Computed values

gallium chromium telluride (Ga2CrTe4) (space group P-3m1)
functional: r2SCAN+rVV10
remark: the magnetic order is undecided
largest atomic moment: 3.59 μB
magnetisation: 0.21 T
size of the spin polarisation at Fermi level: 61 %
lead of parallel spins over the best other order: 2 meV per magnetic atom

Si3O4 (space group C2)
functional: r2SCAN
net magnetic moment: 0.00 μB/atom

vanadium telluride (V5Te4) (space group C2/m), (20-1) facet
functional: r2SCAN+rVV10
surface energy: 0.41 J/m2

indium iridium oxide (InIr2O6) (space group P2_1/m)
functional: r2SCAN
bulk modulus: 196 GPa

VSbP (space group Immm)
functional: r2SCAN+rVV10
density: 5.99 g/cm³
energy above competing phases: 79 meV/atom
cohesive energy: 4.30 eV/atom
states at Fermi level: 0.37 per eV per atom

calcium palladium fluoride (CaPdF4) (space group I4/mcm)
functional: HSE06
net magnetic moment: 0.00 μB/atom

Ti2GeO5 (space group Imma)
functional: r2SCAN+U+rVV10
formation energy: -2.80 eV/atom

palladium vanadium oxide (Pd2VO6) (space group P4_2/mnm)
functional: r2SCAN
bulk modulus: 233 GPa